DFT results

Crystal & Case & Functional & Remark & Result \\
\hline
OH-terminated α-cristobalite SiO$_{2}$(101) with 4.9 single Si-OH groups per nm² & band of the O-H stretch of hydrogen-bonded OH bonded to Si (one mode per cell) at the reacting site after the step O-HfI3* + H2S → O-HfI2(SH)* + HI (earlier: HfI4 binds at O-H and loses I as HI), 1.6 nm² cell & r2SCAN+rVV10 & the product may have lower forms & avg. bond length (stretching bonds) 0.979 Å; Cartesian IFC between the bonded atoms in the bond direction 40.5 eV/Å²; H···S H-bond distance 2.23 Å \\
Ir(111), with a quarter layer of O in fcc hollows (2×2) & band of the antisymmetric Pt-C stretch of CH3 bonded to Pt (one mode per cell) at the reacting site after the step Pt(MeCp)Me3 → C9H15Pt* + H* (Pt(MeCp)Me3 dissociates at a C-H bond of the ring's methyl), 1.0 nm² cell & r2SCAN+rVV10 & the product may have lower forms & avg. bond length (stretching bonds) 2.052 Å; Cartesian IFC between the bonded atoms in the bond direction 10.7 eV/Å² \\
hydroxylated (111) facet of bixbyite-structured In$_{2}$O$_{3}$ with 3.4 bridged OH groups/nm² & band of the In-O stretch of OH bonded to Hf and In (mixed with the symmetric In-O stretch of OH bonded to three In; one mode per cell) at the reacting site after the step O-H* + HfCl4 → O-HfCl3* + HCl, 1.8 nm² cell & rev-vdW-DF2 & the product may have lower forms & avg. bond length (stretching bonds) 2.197 Å \\
Si(111), with one OH on each top Si atom & band of the O-H stretch of hydrogen-bonded OH bonded to Si (2 modes per cell) at the reacting site after the step O-H* + MoO2Cl2 → O-MoO2Cl* + HCl, 1.2 nm² cell & rev-vdW-DF2 & an idealized termination; the product may have lower forms & avg. bond length (stretching bonds) 0.983 Å \\
adsorbate-free GaN(10$\bar{1}$0) & band of the antisymmetric C-H stretch of CH3 bonded to N (the 2nd highest in wavenumber of 3 such; 12 modes per cell) at the reacting site after the step Hf(NMe2)4 → Hf(NMe2)3* + NMe2*, 1.0 nm² cell & r2SCAN+rVV10 & the product may have lower forms & avg. bond length (stretching bonds) 1.098 Å; Cartesian IFC between the bonded atoms in the bond direction 28.4 eV/Å² \\
bare ruthenium (0001) substrate & band of the antisymmetric C-H stretch of CH3 bonded to N (2 modes per cell) at the reacting site after the step NMe2* → NMe* + CH3* (earlier: NMe2 is adsorbed alone), 1.0 nm² cell & r2SCAN+rVV10 & the product may have lower forms & avg. bond length (stretching bonds) 1.095 Å; Cartesian IFC between the bonded atoms in the bond direction 29.2 eV/Å² \\
hydroxyl-terminated monoclinic HfO$_{2}$($\bar{1}$11) with 2.3 terminal and 2.3 bridged OH per nm² & band of the symmetric Al-C stretch of CH2 bonded to Al and C (mixed with the Hf-O stretch of OH bonded to Al and Hf; one mode per cell) at the reacting site after the step O-H* + AlEt3 → O-AlEt2* + C2H6, 1.3 nm² cell & rev-vdW-DF2 & the product may have lower forms & avg. bond length (stretching bonds) 2.007 Å \\
clean h-La$_{2}$O$_{3}$(0001) surface & band of the C-H stretch of CH3 bonded to N (the highest in wavenumber of 3 such; one mode per cell) at the reacting site after the step SiMe3(NMe2) → SiMe3* + NMe2*, 1.2 nm² cell & r2SCAN+rVV10 & the product may have lower forms & avg. bond length (stretching bonds) 1.100 Å; Cartesian IFC between the bonded atoms in the bond direction 27.9 eV/Å² \\
β-Si3N4(0001) with 6.0 NH2 and 6.0 NH per nm² & band of the symmetric Si-N stretch of N bonded to Hf and two Si (one mode per cell) at the reacting site before the step N-H* + N-Hf(NH2)3* → (N)2Hf(NH2)2* + NH3 (earlier: HfCl4 binds at N-H and loses Cl as HCl, then NH3 replaces the grafted group's Cl with NH2, releasing HCl (three times)), 1.5 nm² cell & rev-vdW-DF2 & - & avg. bond length (stretching bonds) 1.705 Å \\
bare molybdenum (110) substrate & band of the antisymmetric W-Cl stretch of Cl bonded to Mo and W (one mode per cell) at the reacting site before the step WCl4* → WCl3* + Cl* (earlier: WCl5 dissociates at its bond to Cl), 1.1 nm² cell & r2SCAN+rVV10 & - & avg. bond length (stretching bonds) 2.394 Å; Cartesian IFC between the bonded atoms in the bond direction 7.8 eV/Å² \\
OH/H-terminated AlN(10$\bar{1}$0) (one OH on each surface Al, one H on each surface N) & band of the symmetric C-H stretch of CH3 bonded to N (5 modes per cell) at the reacting site after the step O-H* + Hf(NMe2)4 → O-Hf(NMe2)3* + HNMe2, 0.9 nm² cell & rev-vdW-DF2 & the product may have lower forms & avg. bond length (stretching bonds) 1.113 Å \\
θ_O = 0.5 ML on W(110), threefold hollow sites, (2×1) & band of the antisymmetric C-H stretch of CH3 bonded to Si (6 modes per cell) at the reacting site after the step SiMe3(NMe2) → SiMe3* + NMe2*, 1.1 nm² cell & r2SCAN+rVV10 & the product may have lower forms & avg. bond length (stretching bonds) 1.094 Å; Cartesian IFC between the bonded atoms in the bond direction 30.2 eV/Å² \\
adsorbate-free InAs(110) & band of the C-H stretch of CH3 bonded to N (the higher in wavenumber of 2 such; 2 modes per cell) at the reacting site after the step SiMe3(NMe2) → SiMe3* + NMe2*, 1.6 nm² cell & rev-vdW-DF2 & the product may have lower forms & avg. bond length (stretching bonds) 1.112 Å \\
amorphous InGaZnO4 with 6.9 OH per nm² & band of the Ga-O stretch of OH bonded to Ga (one mode per cell) at the reacting site before the step O-H* + Si2Cl6 → O-Si(SiCl3)Cl2* + HCl (SiCl3 = trichlorosilyl), 1.2 nm² cell & r2SCAN+rVV10 & one small patch, and a learned potential made the glass & avg. bond length (stretching bonds) 1.789 Å; Cartesian IFC between the bonded atoms in the bond direction 19.9 eV/Å² \\
bare cobalt (0001) substrate & band of the symmetric Co-Cl stretch of Cl bonded to three Co (mixed with the motion of the slab's own bonds; one mode per cell) at the reacting site after the step MoOCl4 → MoOCl3* + Cl*, 0.8 nm² cell & PBEsol & the product may have lower forms & avg. bond length (stretching bonds) 2.276 Å \\
H-terminated Si$_{0.5}$Ge$_{0.5}$(100)-(2×1) (one H per dimer atom) & band of the antisymmetric C-H stretch of CH3 bonded to C (6 modes per cell) at the reacting site after the step Si-H* + Hf(NEtMe)4 → Si-Hf(NEtMe)3* + HNEtMe, 1.2 nm² cell & r2SCAN+rVV10 & one random arrangement of the alloy; the product may have lower forms & avg. bond length (stretching bonds) 1.093 Å; Cartesian IFC between the bonded atoms in the bond direction 29.7 eV/Å² \\
bare Cu(110) & band of the symmetric C-H stretch of CH3 bonded to N (2 modes per cell) at the reacting site after the step SiMe3(NMe2) → SiMe3* + NMe2*, 1.1 nm² cell & PBEsol & the product may have lower forms & avg. bond length (stretching bonds) 1.110 Å \\
OH-terminated 4H-SiC(0001) (one OH per surface Si atom) & band of the O-H stretch of hydrogen-bonded OH bonded to Hf and Si (the lower in wavenumber of 2 such; one mode per cell) at the reacting site after the step O-H* + Hf(NMe2)4 → O-Hf(NMe2)3* + HNMe2, 1.0 nm² cell & r2SCAN+rVV10 & an idealized termination; the product may have lower forms & avg. bond length (stretching bonds) 0.983 Å; Cartesian IFC between the bonded atoms in the bond direction 40.2 eV/Å²; H···O H-bond distance 1.96 Å \\
bare Al(111) & band of the Hf-N stretch of N bonded to two C and Hf (mixed with the rock of CH3 bonded to N; 2 modes per cell) at the reacting site after the step Hf(NMe2)4 → Hf(NMe2)3* + NMe2*, 1.1 nm² cell & rev-vdW-DF2 & the product may have lower forms & avg. bond length (stretching bonds) 2.038 Å \\
clean α-Al$_{2}$O$_{3}$(0001) surface & band of the Al-O stretch of O bonded to two Al and Hf (one mode per cell) at the reacting site after the step HfCl4 → HfCl3* + Cl*, 1.4 nm² cell & rev-vdW-DF2 & other bonds also changed, which the equation doesn't show; the product may have lower forms & avg. bond length (stretching bonds) 1.792 Å \\